DFT results

Al4CdAs4S (No. 160)
functional: PBEsol
θ_D^el: 342.9 K

Ti3TeSe5 (No. 157)
functional: HSE06+D3(BJ)
ΔE_f: -1.20 eV atom⁻¹